Computed values

an adatom of Cl on free-standing monolayer GaTe
functional: DFT-HSE06
highest stable charge state: 1 e
lower limit of the stable charge-state range: -1 e

amorphous In-Ga-Zn-O (In:Ga:Zn = 1:1:2), O atom (bonded to 1 In and 3 Zn; 3.79 Å from the defect) at interstitial H (charge -1; as a hydroxyl; nearest metals Ga at 2.3 Å, Zn at 2.4 Å, In at 3.0 Å, Ga at 3.1 Å and In at 3.1 Å)
functional: DFT-r2SCAN
remark: such values missed their lab check; a learned potential made the glass; it may ionize in a larger cell; metals trap two of the electrons, and in HSE06 such forms are almost never as stable as charge +1
nuclear quadrupole coupling constant C_Q of ¹⁷O: 2.55 MHz
quadrupolar asymmetry: 0.47

reaction Mo((CH3)3CN)2(N(CH3)2)2* + H* → Mo((CH3)3CN)2(N(CH3)2)* + HN(CH3)2* on Si-terminated Mo3Si(110)
functional: optB88-vdW//rev-vdW-DF2
remark: the same calculation in rev-vdW-DF2 missed its lab check; a lower path, on which other bonds change too, may exist
activation barrier with respect to the separately adsorbed reactants: 1.30 eV

m-hafnium dioxide, defect pair of a N substitutional on O and a N substitutional on O, first O site 3-coordinate by Hf, mean 2.08 Å, second O site 3-coordinate by Hf, mean 2.08 Å, spin-only moments 2 μB (charge +2) and 1 μB (charge +1)
functional: DD-r2SCAN
remark: the spin is unsure
(+/2+) double donor level above the valence band: 3.01 eV
(+/2+) double donor level below the conduction band: 3.57 eV

gas-phase ligand exchange PtH(MeCp)(CH3)2 + AlH3 → PtH2(MeCp)(CH3) + AlH2(CH3)
functional: transition-state theory with Eckart tunneling on r2SCAN-D4//ωB97X-D3(BJ)
remark: not checked against measurements
log10 rate constant (cm3 molecule-1 s-1, 100 °C, high-P limit): -16.9
log10 rate constant (cm3 molecule-1 s-1, 200 °C, high-P limit): -16.3
log10 rate constant (cm3 molecule-1 s-1, 300 °C, high-P limit): -15.9
log10 rate constant (cm3 molecule-1 s-1, 400 °C, high-P limit): -15.6

dimerized Si(100) (2×1) with a monolayer of Cl, one on each dimer atom, reacted CH2 (inserted into a surface Si-Si bond), adsorbed at a surface density of 0.85 × 10¹⁴ per cm²
functional: r2SCAN on r2SCAN+rVV10 geometries
remark: other products may be lower
ΔE_vac relative to the adsorbate-free surface: -0.14 eV

amorphous GaZnO_x (Ga/Zn = 1/5), O atom (bonded to 1 Ga and 3 Zn; 2.49 Å from the defect) (the higher in coupling of 2 such) at an O vacancy holding one H (charge +1; as H on metal; the missing O was bonded to 5 Zn; nearest metals Zn at 1.9 Å, Zn at 2.3 Å, Zn at 2.3 Å, Zn at 2.4 Å and Zn at 2.7 Å)
functional: LAK on r2SCAN geometries
remark: such values missed their lab check; a learned potential made the glass
nuclear quadrupole coupling constant C_Q of ¹⁷O: -2.95 MHz

amorphous InGaO_x (In/Ga = 1/2), O atom (bonded to 2 In and 1 Ga at 1.85 to 2.20 Å), pristine, quenched model 7
functional: r2SCAN with semicore states
remark: such values missed their lab check; a learned potential made the glass
nuclear quadrupole coupling constant C_Q of ¹⁷O: 4.66 MHz

pristine β-Si3N4(10-10), C atom (in CH3Ga; bonded to 3 H and Ga) of reacted GaMe3 (split into CH3Ga (on N) and 2 × CH3 (on Si)), adsorbed at a surface density of 0.76 × 10¹⁴ per cm²
functional: r2SCAN+rVV10
remark: other products may be lower
bonded C–H distance: 1.09 Å
bonded C–Ga distance: 1.92 Å
height h above the top non-H atom of the adsorbate-free slab: 3.1 Å

a-In-Zn-O (In:Zn = 5:1) containing an O_i defect, site where the defect resides as a peroxide in charge state 0, first O coordinated by In (2.13, 2.21 Å), second O by In (2.14, 2.33, 2.63 Å), Fermi level at the conduction band minimum, relative to ½O2
functional: DFT-r2SCAN
remark: a learned potential made the glass; not checked against measurements, and a related check on crystals missed; one site in one model; includes a lasting rearrangement of the glass
formation energy at charge -2: 0.20 eV

bare GaN(10-10), ordered monolayer of the phosphonic acid C11H26NO3P (R-PO(OH)2 → RPO3H* + H*, R = 11-aminoundecyl, H* on a surface anion), 4.06 molecules per nm², 2 per cell
functional: optB88-vdW on rev-vdW-DF2 geometries
remark: not checked against measurements; protons moved, so the layer isn't quite the equation's product
energy of reaction per attached molecule starting from the unfunctionalised substrate and the gas (negative if downhill): -5.80 eV

Pd adatom at a close-packed Ir(100) step
functional: DFT-PBEsol
remark: the same calculation in r2SCAN+rVV10 missed its lab check on barriers
migration barrier on the upper terrace, by hopping: 0.921 eV
step-edge diffusion barrier (hopping along the step's foot): 0.638 eV
interlayer hopping barrier E_a, upper step edge → lower terrace: 1.161 eV
Schwoebel barrier for hopping over the step edge (descent saddle less terrace saddle): 0.185 eV

Al(C2H5)3Cl on the Al-terminated (110) surface of D0₂₃ ZrAl3
functional: rev-vdW-DF2
Bader charge on the adsorbate (net): -0.91 e
Δφ on adsorption at 1.47 nm² per adsorbate: 0.20 eV
harmonic ν_max of the adsorbate: 3003 cm-1

amorphous InGaO_x (In/Ga = 1/1), O atom (bonded to 3 Ga at 1.87 to 1.93 Å), pristine, quenched model 5
functional: r2SCAN with semicore states
remark: such values missed their lab check; a learned potential made the glass
nuclear quadrupole coupling constant C_Q of ¹⁷O: 6.35 MHz

Sr-doped polar orthorhombic Hf0.75Zr0.25O2 (Pca2₁) with Sr on 6.25% of cation sites and charge-compensating vacancies on 3.12% of O sites, stress-free cell, one SQS of composition Hf23Zr7Sr2O62, uniform +P to -P reversal, polar ↔ spacer layers
functional: r2SCAN+rVV10
remark: not checked against measurements
total energy change on polarization reversal with the dopant configuration frozen: 56.6 meV per formula unit
spontaneous polarization P_s (half the switched charge along c): 45.9 μC/cm2

yttrium-doped wurtzite AlN (8.33% of cation sites), -2% biaxially strained (0001) film, disorder represented by a single Al44Y4N48 SQS, concerted polarization flip through the flat-layered hexagonal structure
functional: r2SCAN+rVV10
remark: not checked against measurements
polarisation switching barrier: 567.6 meV per formula unit
total energy change on polarization reversal with the dopant configuration frozen: 0.7 meV per formula unit